Within r²SCAN, rhombohedral Sr3Tc4O12 in R-3m is found to have a largest atomic moment of 1.19 μB, a magnetisation of 0.00 T and a size of the spin polarisation at Fermi level of 0.00 %.